Computed values

Calculations on a 2D form of SnO2 with rSCAN yield an orientationally averaged effective hole mass (harmonic average) of 3.561 m0. With rev-vdW-DF2, we obtain for Sn2Ge2SSe3 (Pm) (+1.6% biaxial strain in the (001) plane) a unit-cell parameter a of 4.535 angstrom, a lattice parameter b of 4.048 angstrom, a cell parameter along the c axis of 11.06 angstrom, a density of 5.328 g cm⁻³, a mean NN distance of 2.642 angstrom and a shortest center-to-vertex distance in the S coordination polyhedron of 2.421 angstrom. With PBE+U, we obtain for Sr3VRhO6 (R-3c) a unit-cell parameter a of 9.730 angstrom and a cell parameter along the c axis of 11.02 angstrom. Calculations on ordered In0.5Ga0.5As (Pmn21) (on the lattice of InGaP2) with GGA-PBEsol yield an orientationally averaged effective hole mass (harmonic average) of 0.090 m0. With r²SCAN, we obtain for Sr2TiNbO6 (P4/mmm) (+1.5% biaxial strain in the (001) plane) (remark: without LO-TO splitting) a highest phonon wavenumber at q = 0 (without LO–TO splitting) of 683 1/cm. Calculations on RuAl2 (I4/mmm) (at 8 GPa) with MACE-MPA-0 (machine-learned potential) yield an average volume per atom of 13.2 A^3/atom. Calculations on a 2D form of ZrS2 (+4% uniaxial strain along a shortest lattice vector, other dimensions held) with GFN1-xTB (tight binding) yield an E_strain of 9.948 meV/atom and a σ2D (uniaxial, tensile positive) of 1.876 N/m. With GGA-PBE, we obtain for NaLiFe2Bi2 (P4mm) a total magnetic moment per atom of 0.85 μB/atom. Calculations on BiTeCl (P63mc) (+2% biaxial strain in the (0001) plane, other dimensions held) with PBE+D3(BJ) yield a mean NN distance of 3.006 angstrom, a shortest center-to-vertex distance in the Bi coordination polyhedron of 2.989 angstrom and a maximum first-shell bond length around bismuth of 3.041 angstrom. Calculations on GaBP2 (P3m1) (-0.8% biaxial strain in the (0001) plane) with PET-OMat-S (machine-learned potential) yield a lowest Γ-point phonon frequency excluding acoustic modes (imaginary reported as negative) of 126.5 1/cm. With RPBE+D3, we obtain for zinc-blende CdS (F-43m) (+3% biaxial strain in the (111) plane) (remark: doubtful) a ⟨ε∞⟩ of 6.074 and a static refractive index n(0) averaged over directions of 2.465. Measurements on unstrained CdS (hawleyite, F-43m) find a refractive index of 2.5 (at 589 nm). Measurements on unstrained CdS (zincblende, F-43m) find an electronic permittivity of 5.27. Calculations on Cr3SiO8 (Pmmm) with GGA-PBE yield an enthalpy of formation of -2.04 eV per atom.